Simulation summary

r2SCAN+rVV10 run on α-cristobalite SiO2(101) with 4.9 single silanols per nm², band of the B-O stretch of OH bonded to B and Hf (mixed with the Si-O stretch of O bonded to B and Si; one mode per cell) at the reacting site after the step B-O-H* + HfCl4 → B-O-HfCl3* + HCl (earlier: BCl3 binds at O-H and loses Cl as HCl, then H2O replaces the grafted group's Cl with OH, releasing HCl (twice)), 1.6 nm² cell (remark: such values missed their lab check in r2SCAN+rVV10; the product may have lower forms) finished: ω_harm = 789 cm-1